First-principles data

Ag2InAlO4 in P2/m by DFT-r2SCAN -> shear modulus 45 GPa, Young's modulus 123 GPa
tetragonal YCu2Zn9 in #141 by DFT-r2SCAN -> shear modulus 64 GPa, Young's modulus 160 GPa